Calculated properties

A substitutional Mg atom in hcp cobalt was studied in RPBE (remark: this method missed its lab check), where its lowest eigenvalue of the elastic dipole tensor (positive for lattice expansion) equals 5.9 eV, its P2, elastic dipole tensor eigenvalue with P1 ≤ P2 ≤ P3 (positive for expansion) equals 5.9 eV and its largest eigenvalue of the defect force-dipole tensor (positive when the defect expands the lattice) equals 7.0 eV.
the reaction CH3CHCHC(CH3)O* → CH3CCHC(CH3)O* + H* on Al-terminated RuAl(100) was studied in r²SCAN+rVV10//rev-vdW-DF2 (remark: not checked against measurements), where its surface reaction energy ΔE, each adsorbate in its own cell equals 1.19 eV.
Within rev-vdW-DF2, Ga in place of one Si atom 1.9 Å below the Si-terminated PtSi(011) surface (axes b < a < c) (remark: this method missed its lab check on pure metals) is found to have a substitutional impurity formation energy (μ_Ga set by gaseous GaH₃ minus 3/2 H₂, μ_Si by bulk solid Si) of -1.47 eV and an impurity segregation energy, E(this site) − E(same site type 5.1 Å deep) of 0.24 eV.
Within scalar-relativistic r²SCAN, an isolated system of one neutral nitrogen atom and one neutral hafnium atom (state: lowest found, energy reference: free atoms) (remark: not checked against measurements) is found to have an interaction potential at an internuclear distance of 0.5 Å of 750.4 eV, an interaction potential at an internuclear distance of 0.6 Å of 413.0 eV and an interaction potential at an internuclear distance of 0.7 Å of 231.6 eV.
Within PBEsol on r²SCAN geometries, a single interstitial Al atom in a-Sc₂O₃ (charge: +3, configurational average over supercells) (remark: not checked against measurements; a learned potential made the glass; a lower path may be missing) is found to have an Em for migration 10 Å away from the lowest-energy site of 3.56 eV.
a substrate-free HfO₂ film with a thickness of 8 cation layers, cut parallel to the (011) plane of the polar Pca21 crystal (polar axis ∥ c, 1 × (O → N at the P+ surface, O → F at the P− surface)/37 Å²) was studied in r²SCAN+rVV10 (remark: the same calculation in HSE06 missed its lab check; the k-mesh can miss a band edge), where its bulk-based ionization potential (IP) of the positive polar face equals 6.46 eV and its bulk-referenced ionization potential of the negatively polarized surface equals 6.63 eV.
silicon (Si) in Fd3̄m, #227 (tensile axis ∥ [100], all other σij = 0) was studied in r2SCAN meta-GGA (remark: this method missed its lab check), where its ideal tensile strength (first maximum of the true stress) equals 30.6 GPa and its ratio of theoretical strength to Young's modulus (σth/E) equals 0.225.
The reaction H(g) + SiH2Cl* → SiH2* + HCl(g) (abstraction by a radical) at a surface C atom on otherwise hydrogen-terminated 4H-SiC(0001̄) surface (H* on a neighboring C, 0.98 nm² periodic cell) was studied in transition-state theory on RPBE//r²SCAN+rVV10 (remark: r2SCAN+rVV10 missed its lab check on barriers), where its log10 reaction rate (s⁻¹ per free site, from the gas, 1 Torr, 1100 °C) equals 4.0, its log10 reaction rate (s⁻¹ per free site, from the gas, 1 Torr, 1350 °C) equals 4.3 and its log10 reaction rate (s⁻¹ per free site, from the gas, 1 Torr, 1600 °C) equals 4.5.